m-ZrO2, Zr-site Ir, charge -2, spin 1/2, about C1 symmetry, nucleus: Zr with 7 O at 2.05 to 2.34 Å, 3.63 Å from the atom with the most spin by PBEsol on HSE06 geometries (remark: not checked against measurements; this charge is never the stable one; the sign means little, as η is near 1) -> quadrupolar coupling constant of ⁹¹Zr 27.6 MHz